[r²SCAN+rVV10 with HSE06 band edges] TmAu (111) [Pm3̄m]/In₂Ge₂O₇ (010) [C2/m] contact (remark: this method failed a lab check: a barrier's change between two metals on one substrate; 4f levels left out): n-type Schottky barrier height = -0.06 eV, p-type Schottky barrier height = 3.94 eV
[r²SCAN+rVV10 with HSE06 band edges] monolayer ZrSe2 on TaC(100) (remark: this method failed a lab check: a barrier's change between two contacts, against spectra): n-type Schottky barrier height = 0.22 eV, p-type Schottky barrier height = 0.822 eV